Crystal & Space group & System & Method & Remark & Result \\
\hline
amorphous Sc2O3 & - & reaction Sc-O + HF → Sc-F + H-O of one molecule with one Sc-O bond, at one 2.04 Å bond picked as typical, with the attacked Sc bonded to 5 O, and the leaving O to 4 Sc at angles of 88°, 89° and 134° to the bond & r2SCAN on r2SCAN+rVV10 geometries & the same calculation in r2SCAN+rVV10 missed its lab check on reaction energies; a learned potential made the glass; other bonds change too; the search is unsure in glasses with a metal; the molecule falls apart with no barrier; the attacked bond doesn't fully break & reaction energy (from the free gas and the empty glass, negative if favourable) -0.63 eV \\
amorphous TiSi2O6 & - & one CH4 molecule, at one cell's bottleneck, in a ring of 1 Ti, 7 Si and 8 O atoms, centred 1.74 Å from the nearest atom of the undisturbed glass, closest contact H to O 2.19 Å, at the transition state & r2SCAN+rVV10 & a learned potential made the glass & Bader charge of the molecule 0.01 e; longest bond length in the molecule 1.089 Å; largest displacement of an atom of the glass 1.15 Å; strain energy of the glass 0.78 eV \\
gaseous VO(OEt)3 & - & name: triethoxooxovanadium & ωB97M-V//ωB97X-D3(BJ) & - & V 3d share of the extra electron's orbital in the relaxed anion 78 %; O 2p share of the extra electron's orbital in the relaxed anion 14 %; share of the extra electron's orbital in the relaxed anion that lies outside the free atoms' occupied shells 5 %; root-mean-square radius of the extra electron's orbital in the relaxed anion 1.2 Å \\
non-crystalline In–Ga–Zn oxide with [In]:[Ga]:[Zn] = 1:4:1 & - & Ga atom (bonded to 5 O; to 4 O without the defect; 3.66 Å from the defect) at an O vacancy holding one H (charge -1; as H on metal; the missing O was bonded to 1 In, 1 Ga and 1 Zn; nearest metals Ga at 1.7 Å, In at 2.0 Å, Zn at 2.2 Å, Ga at 3.2 Å and Ga at 3.7 Å) & HSE06 on r2SCAN geometries & such values missed their lab check; a learned potential made the glass; metals trap two of the electrons, and in HSE06 such forms are almost never as stable as charge +1 & quadrupole coupling C_Q of ⁷¹Ga -20.0 MHz \\
layered hexagonal AlN co-doped with 8.33 cat% Mg and 8.33 cat% Zr, held flat & - & clamped to the wurtzite phase's (0001) plane at +3% biaxial strain, one quasi-random Al40Mg4Zr4N48 cell & HSE06 on r2SCAN+rVV10 geometries & not checked against measurements & energy relative to the wurtzite film 133.7 meV per formula unit \\
(Mg, Si)-codoped w-AlN with Mg on 16.7% and Si on 16.7% of cation sites & - & (0001) film at -2% biaxial strain, one quasi-random Al32Mg8Si8N48 cell, lowest unconstrained path found for polarization reversal in 48 formula units & DFT-LDA & not checked against measurements & switching barrier 90.8 meV per formula unit \\
a-Al₂O₃ on a-InGaZn₄O₇ & - & O atom (bonded to 2 Zn at 1.89 to 1.96 Å and 1 In at 2.01 Å; 4.7 Å from the defect's centre; 6.3 Å into the amorphous InGaZn4O7 from the interface) at N on O's site with added H (charge 0; 6.8 Å into the amorphous InGaZn4O7 from the interface) in a stack & PBEsol ΔSCF on HSE06 geometries & atoms' shifts narrowly missed their lab check; one small model of the interface; includes a wider rearrangement of the stack & core-level O 1s binding-energy shift (relative to the same atom without the defect) -0.16 eV; initial-state part of the O 1s shift (relative to the same atom without the defect) -0.28 eV; final-state (screening) part of the O 1s shift (relative to the same atom without the defect) 0.12 eV \\
amorphous In-Ga-Zn oxide (In:Ga:Zn = 2:3:1) & - & Zn atom (bonded to 4 O; 2.65 Å from the defect) at interstitial H (charge -1; as a hydroxyl; nearest metals Zn at 2.3 Å, Zn at 2.4 Å, Ga at 2.5 Å, Ga at 2.6 Å and Zn at 2.7 Å) & LAK on r2SCAN geometries & such values missed their lab check; a learned potential made the glass; metals trap two of the electrons, and in HSE06 such forms are almost never as stable as charge +1 & quadrupole coupling C_Q of ⁶⁷Zn -11.8 MHz \\
amorphous In-Ga-Zn oxide (In:Ga:Zn = 1:1:2) & - & O atom (bonded to 1 In and 3 Zn at 1.87 to 2.16 Å), defect-free, quenched sample 7 & HSE06 on r2SCAN geometries & such values missed their lab check; a learned potential made the glass & quadrupole coupling C_Q of ¹⁷O 2.22 MHz \\
gallium zinc oxide (amorphous, 5 Ga per 1 Zn) & - & O atom (neighbours Ga at 1.82 Å (which has 3 O), Zn at 1.93 Å (5 O), Ga at 2.00 Å (5 O); 3.63 Å from the defect) at an O vacancy holding one H (charge 0; as H on metal; the missing O was bonded to 3 Ga; nearest metals Ga at 1.8 Å, Ga at 1.9 Å, Ga at 2.5 Å, Ga at 3.0 Å and Zn at 3.0 Å) & LAK on r2SCAN geometries & not checked against measurements; a learned potential made the glass; this form is never the stable one in HSE06 & isotropic ¹⁷O hyperfine coupling -34.9 MHz; principal ¹⁷O hyperfine value (smallest in size) -23.6 MHz; principal ¹⁷O hyperfine value (middle in size) -24.2 MHz; principal ¹⁷O hyperfine value (largest in size) -56.8 MHz \\
beta-Si3N4 & P63/m & C on N's site next to Si on N's site, charge +1, spin 1/2, on the N site with 3 Si at a mean 1.73 Å and the N site with 3 Si at a mean 1.73 Å, about C1 symmetry, nucleus: Si with 3 N at 1.69 to 1.70 Å and 1 Si at 2.32 Å, 2.32 Å from the atom with the most spin & PBEsol on HSE06 geometries & this charge is never the stable one; the isotropic part lacks core polarization & isotropic ²⁹Si hyperfine coupling a -96.9 MHz; axial ²⁹Si hyperfine coupling b (A∥ = a + 2b) -18.6 MHz \\
single Au atom on suspended single-layer 1T-ZrS₂ with one V_S in the top face & - & - & r2SCAN+rVV10 & this method missed its lab check & energy relative to an adatom on the pristine sheet (at the transition state for passing through) 0.09 eV \\
4H-SiC & - & Pt_Si, 4H polytype, charge -2, spin 1, on the hexagonal site of Si, about C3v symmetry, nucleus: Pt with 4 C at 2.09 to 2.13 Å, part of the defect and with the most spin & r2SCAN on HSE06 geometries & transition-metal guests' couplings missed their lab check; the ground state is unsure; much of the isotropic part may be the PAW potential's error; the orbital term is left out, and may be large; in a test radical the isotropic part was over 25% off the all-electron value & isotropic ¹⁹⁵Pt hyperfine coupling a -354 MHz \\
interstitial C near the interface of nitrided SiO2 on 4H-SiC(11-20) & - & 0.1 Å into the amorphous SiO2 from interface 2, bonded to 1 H + 1 N + 1 Si at charge +2, bonded to 1 O + 2 Si at charge -2 & HSE06 hybrid DFT & one site in one model; one charge is only metastable; includes a wider rearrangement of the stack; its rebonding leaves an atom further out short of a bond; not converged with the cell's size; this method missed its lab check & vertical level above valence band of 4H-SiC (charge -1 to -2) 3.69 eV; relaxation energy after the vertical transition (charge -1 to -2) 0.46 eV; vertical level above valence band of 4H-SiC (charge -2 to -1) 2.38 eV; relaxation energy after the vertical transition (charge -2 to -1) 0.85 eV; mass-weighted displacement ΔQ between the charge states (-1/-2) 1.2 amu^½ Å \\
α-Al₂O₃(0001) (hydroxylated, 15.3 μ-OH/nm²) & - & ordered monolayer of the aminosilane C10H16F9NSi (O-H* + R-SiMe2(NMe2) → O-SiMe2R* + HNMe2, R = 1H,1H,2H,2H-perfluorohexyl), 2.04 molecules per nm², 2 per cell & rev-vdW-DF2 & - & number of gauche bonds in the tails 1 per cell; mean number of bonds to the surface 1 per molecule; mean bond length from the molecule's Si to the surface's O 1.67 Å \\
beta-Ga₂O₃ & - & Be_Ga, charge +1, spin 1, on the Ga site with 4 O at a mean 1.84 Å, about C1 symmetry, nucleus: Ga with 6 O at 1.92 to 2.15 Å, 2.15 Å from the atom with the most spin, mean of 2 alike & PBEsol on HSE06 geometries & a lower, rearranged state exists & quadrupole coupling eQVzz/h of ⁶⁹Ga 22.7 MHz; net spin on the atom (in its Voronoi cell) -0.005 electrons \\
reaction AlI3* → AlI2* + I* on Al-terminated γ-TiAl(110) precovered with 17.5 Al per nm² & - & 1.37 nm² cell & optB88-vdW//rev-vdW-DF2 & the same calculation in rev-vdW-DF2 missed its lab check on clean surfaces' barriers; the clean surface's value is doubtful & energy of the transition state less that on the clean surface, both relative to the gas 0.60 eV \\
Ta(CH₃)₃Cl₂* → Ta(CH₃)₃Cl* + Cl* on the Al-terminated Al₃Ta(110) surface with 5.0 C₂H₅/nm² preadsorbed & - & 1.4 nm² cell & harmonic transition-state theory on rev-vdW-DF2 & this method missed its lab check on clean surfaces' barriers; the barrier may be too high, as the path starts above the reactants' lowest state; the layer rearranges into a higher form than its reference, and a lower one may exist; may be too fast, as any rise to the separated fragments isn't counted & log10 of the forward rate constant in s⁻¹ (200 °C) 1.9; log10 of the forward rate constant in s⁻¹ (300 °C) 4.0; log10 of the forward rate constant in s⁻¹ (400 °C) 5.4; log10 of the reaction probability per collision from the gas (300 °C, if the layer doesn't block it) -9.9 \\
zinc-blende CdS & F4̄3m, No. 216 & Au_Cd & DD-RSH-CAM & - & distance from the Au atom to its nearest neighbour, S (charge +2) 2.32 Å; displacement of the Au atom from the lattice site (charge +2) 1.17 Å; distance from the Au atom to its nearest neighbour, S (charge 0) 2.36 Å; displacement of the Au atom from the lattice site (charge 0) 0.61 Å; distance from the Au atom to its nearest neighbour, S (charge -1) 2.33 Å; displacement of the Au atom from the lattice site (charge -1) 0.98 Å \\
the reaction MoCp(CO)2(NO)* → MoCp(CO)2* + NO* on Mo(321) precovered with 10.8 NH per nm² & - & 1.67 nm² cell & harmonic transition-state theory on r2SCAN+rVV10//rev-vdW-DF2 & the same calculation in rev-vdW-DF2 missed its lab check on clean surfaces' barriers; the barrier may be far too high, as the path may not begin at the reactant's lowest pose; only an estimate, as no saddle converged; may be too fast, as any rise to the separated fragments isn't counted & log10 of the reaction probability per collision from the gas (300 °C, if the layer doesn't block it) 0.0 \\
indium gallium oxide (amorphous, 1 In per 5 Ga) & - & Ga atom (bonded to 5 O at 1.88 to 2.00 Å), defect-free, quenched sample 7 & HSE06 on r2SCAN geometries & such values missed their lab check; a learned potential made the glass & quadrupole coupling C_Q of ⁷¹Ga 4.1 MHz \\
otherwise H-passivated Si(110) surface & - & reaction AsH3(g) → AsH2* + H* (dissociative adsorption) at two top atoms that face each other across a trough (bare Si and bare Si), 1.25 nm² cell & r2SCAN+rVV10 & this method missed its lab check on barriers; no saddle was found; the barrier from the intact adsorbed state is unknown & activation barrier (from the start of the path) 0.00 eV \\
argutite (GeO₂) & - & Fe_Ge, charge -1, spin 5/2, about D2h symmetry, nucleus: Ge with 6 O at 1.85 to 1.93 Å, 3.42 Å from the atom with the most spin, mean of 4 alike & r2SCAN on HSE06 geometries & the isotropic part lacks core polarization & isotropic ⁷³Ge hyperfine coupling a -0.98 MHz; axial ⁷³Ge hyperfine coupling b (A∥ = a + 2b) -0.09 MHz \\
Ge diffusion along the Cu(111)/Ta-terminated WC-type TaN(0001) coincidence interface & - & matched at 4:3 surface cells, rotated by 30°, TaN strained by -0.6% and -0.6% & DFT (PBEsol) & the same calculation in r2SCAN missed its lab check; an idealized interface; may depend on the cell's width & migration barrier of the Ge interstitial or interstitialcy (along [-101]) 0.28 eV; migration barrier of the Ge interstitial or interstitialcy (along [1-21]) 0.28 eV \\